First-principles data

| compound | method | remark | reaction threshold energy from thermochemistry at 0 K [eV] |
|---|---|---|---|
| gas-phase dissociative ionization e⁻ + BMe(OiPr) → B(OiPr) + CH3⁺ + 2 e⁻ | B2GP-PLYP-D3(BJ)//ωB97X-D3(BJ) | not checked against measurements | 12.16 |
| RuO₂Br⁻ + Br dissociation channel of electron attachment to an isolated RuO₂Br₂ molecule | B2GP-PLYP-D3(BJ)//ωB97X-D3(BJ) | not checked against measurements | -0.99 |
| the gas-phase dissociative ionization e⁻ + Ti(OMe)3(SMe) → Ti(OMe)3⁺ + SMe + 2 e⁻ | B2GP-PLYP-D3(BJ)//ωB97X-D3(BJ) | not checked against measurements | 9.46 |
| gas-phase dissociative electron attachment e⁻ + NiCl2(NMe3) → NiCl(NMe3) + Cl⁻ | r²SCAN-D4//ωB97X-D3(BJ) | not checked against measurements | 0.12 |
| gas-phase dissociative ionization e⁻ + Mo(NtBu)2(NMe2) → Mo(NtBu)2 + NMe2⁺ + 2 e⁻ | B2GP-PLYP-D3(BJ)//ωB97X-D3(BJ) | not checked against measurements; a ground state's spin is unsure; the ion is taken intact, though it has a lower isomer | 12.65 |
| gas-phase dissociative ionization e⁻ + Si(CH2tBu)(OMe)3 → Si(OMe)3⁺ + CH2tBu + 2 e⁻ | ωB97M-V//ωB97X-D3(BJ) | not checked against measurements | 10.08 |
| the gas-phase ion-pair formation e⁻ + Rh(EtCp)(CO)2 → Rh(EtCp)(CO)⁻ + CO⁺ + e⁻ | ωB97M-V//ωB97X-D3(BJ) | not checked against measurements | 14.92 |
| gas-phase dissociative ionization e⁻ + WCp(NO) → W(NO) + Cp⁺ + 2 e⁻ | PBE0-D3(BJ)//ωB97X-D3(BJ) | not checked against measurements; a ground state's spin is unsure | 12.42 |
| F⁻ formation from gaseous SeO₂F by electron-induced ion-pair dissociation, leaving SeO₂⁺ | r²SCAN-D4//ωB97X-D3(BJ) | not checked against measurements | 10.26 |
| appearance of H⁺ from gaseous FeH₂ under electron impact (co-products: FeH + 2 e⁻) | r²SCAN-D4//ωB97X-D3(BJ) | not checked against measurements | 16.25 |
| gas-phase dissociative electron attachment e⁻ + GaH2(SiMe3) → GaH2⁻ + SiMe3 | B2GP-PLYP-D3(BJ)//ωB97X-D3(BJ) | not checked against measurements | 1.89 |
| the gas-phase ion-pair formation e⁻ + MoOCl(OMe) → MoO(OMe)⁺ + Cl⁻ + e⁻ | PBE0-D3(BJ)//ωB97X-D3(BJ) | not checked against measurements | 8.48 |